[r2SCAN] interstitial O at the Σ5 (310)[001] symmetric tilt grain boundary in CsCl-type RuAl, one solute atom per 0.84 nm² (remark: not checked against measurements): segregation energy from an interstitial site in bulk RuAl (negative if bound) (most stable site) = -1.70 eV